First-principles data

According to r²SCAN, ordered SrTe0.25Se0.75 [No. 166] (on the lattice of Ba4TeSe3) has a mean nearest-neighbour (NN) spacing of 3.359 Å and an average nearest-neighbor distance at the 6-coordinate Sr site of 3.376 Å.

At the r²SCAN level, AgNO3 [R-3c] (+3% shear strain between [0001] and [11-20]) shows a mean nearest-neighbour (NN) spacing of 1.489 Å, a shortest bond length from O to its first coordination sphere of 1.256 Å and a first-shell O bond distance (max.) of 1.258 Å.

According to HSE06, Cs4BaSr3Bi4 [I-42m] (+1.6% biaxial strain in the (001) plane, other dimensions held) has a mean nearest-neighbour (NN) spacing of 3.603 Å, a shortest bond length from Ba to its first coordination sphere of 3.517 Å and a first-shell Ba bond distance (max.) of 3.517 Å.

At the r²SCAN level, Cu2Se5Y2Zn [No. 8] (on the lattice of Cu2ZnIn2Se5) shows a mean nearest-neighbour (NN) spacing of 2.451 Å and an average nearest-neighbor distance at the 4-coordinate Y site of 2.737 Å.

According to r²SCAN, NiAlAs [F-43m] (on the lattice of NiAlP) has a mean nearest-neighbour (NN) spacing of 2.352 Å and an average nearest-neighbor distance at the 4-coordinate As site of 2.352 Å.

At the r²SCAN level, RhVZn [No. 129] (-3% biaxial strain in the (001) plane, other dimensions held) shows a mean nearest-neighbour (NN) spacing of 2.514 Å, a shortest bond length from Zn to its first coordination sphere of 2.525 Å and a first-shell Zn bond distance (max.) of 3.073 Å.

According to r²SCAN, AlV6Zn [No. 38] (on the lattice of V6AlSn) has a mean nearest-neighbour (NN) spacing of 2.589 Å and an average nearest-neighbor distance at the 12-coordinate Zn site of 2.770 Å.

According to r²SCAN, rutile hafnium(IV) oxide [No. 136] (+2% biaxial strain in the (001) plane, other dimensions held) has a mean nearest-neighbour (NN) spacing of 2.097 Å, a shortest bond length from O to its first coordination sphere of 2.097 Å and a first-shell O bond distance (max.) of 2.123 Å.

According to r²SCAN, AgLiSi2Sr [No. 119] (on the lattice of SrAgCuSi2) has a mean nearest-neighbour (NN) spacing of 2.585 Å and an average nearest-neighbor distance at the 4-coordinate Li site of 2.568 Å.

At the r²SCAN level, GaO2SY [No. 99] (on the lattice of YAlO2S) shows a mean nearest-neighbour (NN) spacing of 2.058 Å and an average nearest-neighbor distance at the 4-coordinate Ga site of 1.944 Å.

At the r²SCAN level, La4Se3SCl4 [Pm] (+2.4% biaxial strain in the (001) plane, other dimensions held) shows a mean nearest-neighbour (NN) spacing of 2.991 Å, a shortest bond length from Cl to its first coordination sphere of 2.928 Å and a first-shell Cl bond distance (max.) of 3.824 Å.

At the r²SCAN level, MAX-phase CGaV2 (+3.6% uniaxial strain along [11-20], other dimensions held) shows a mean nearest-neighbour (NN) spacing of 2.184 Å, a shortest bond length from V to its first coordination sphere of 2.008 Å and a first-shell V bond distance (max.) of 2.038 Å.

According to r²SCAN, Pb2Si3 [No. 12] (on the lattice of Sn2Si3) has a mean nearest-neighbour (NN) spacing of 2.439 Å and an average nearest-neighbor distance at the 4-coordinate Pb site of 2.712 Å.

According to PBEsol, ScZn2GaAl [Imm2] (on the lattice of LaZn2GaAl) has a mean nearest-neighbour (NN) spacing of 2.600 Å and an average nearest-neighbor distance at the 16-coordinate Sc site of 3.316 Å.

According to HSE06, ordered Mg0.2Cd0.8Te [No. 160] (+2.25% uniaxial strain along [1-100], other dimensions held) has a mean nearest-neighbour (NN) spacing of 2.846 Å, a shortest bond length from Te to its first coordination sphere of 2.815 Å and a first-shell Te bond distance (max.) of 2.872 Å.

At the r²SCAN level, zirconium(IV) oxide (ZrO2) [No. 137] (+4.5% shear strain between [100] and [001]) shows a mean nearest-neighbour (NN) spacing of 2.068 Å, a shortest bond length from Zr to its first coordination sphere of 2.065 Å and a first-shell Zr bond distance (max.) of 2.079 Å.

According to r²SCAN, A15 V3Si [Pm-3n] (remark: doubtful: the cell's symmetry or starting geometry may have kept it from a lower structure) has a mean nearest-neighbour (NN) spacing of 2.408 Å, a shortest bond length from Si to its first coordination sphere of 2.615 Å and a first-shell Si bond distance (max.) of 2.615 Å.

According to r²SCAN, Al2SSe2 [No. 44] (on the lattice of Ga2SSe2) (remark: doubtful: two programs disagree under PBEsol) has a mean nearest-neighbour (NN) spacing of 2.279 Å.

At the r²SCAN level, Cd2GaZr [No. 139] (on the lattice of ZrGaTl2) shows a mean nearest-neighbour (NN) spacing of 2.953 Å and an average nearest-neighbor distance at the 12-coordinate Cd site of 3.161 Å.

At the r²SCAN level, Ga3Mg2Ru [No. 166] (-3% biaxial strain in the (0001) plane, other dimensions held) shows a mean nearest-neighbour (NN) spacing of 2.662 Å, a shortest bond length from Ga to its first coordination sphere of 2.537 Å and a first-shell Ga bond distance (max.) of 3.016 Å.

At the r²SCAN level, ScAlN2 [P4/mmm] (+1.6% biaxial strain in the (001) plane, other dimensions held) shows a mean nearest-neighbour (NN) spacing of 2.162 Å, a shortest bond length from N to its first coordination sphere of 2.162 Å and a first-shell N bond distance (max.) of 2.191 Å.

At the r²SCAN level, MoNbNiTa [No. 216] (on the lattice of TaNbMoRh) shows a mean nearest-neighbour (NN) spacing of 2.764 Å and an average nearest-neighbor distance at the 8-coordinate Ni site of 2.764 Å.

At the r²SCAN level, CsCl-type CoFe (+2.4% biaxial strain in the (110) plane, other dimensions held) shows a mean nearest-neighbour (NN) spacing of 2.477 Å, a shortest bond length from Co to its first coordination sphere of 2.477 Å and a first-shell Co bond distance (max.) of 2.517 Å.

According to r²SCAN, AgInNi2Sb [No. 156] (on the lattice of CoNi2InSb) has a mean nearest-neighbour (NN) spacing of 2.512 Å and an average nearest-neighbor distance at the 11-coordinate Ag site of 2.760 Å.